Simulation summary

Q: What does the relaxation of a second structure type (r2SCAN+rVV10) give for chalcopyrite CdGeAs2?
A: The calculated Kohn–Sham gap of the α-NaFeO2-type polymorph is 0.00 eV.